DFT results

In4AlP4Sb in P1 by SCAN (remark: doubtful: it includes the strain energy of another functional's geometry) => energy of mixing from In5P4Sb and Al5P4Sb in the I-4 structure 2.133 meV/atom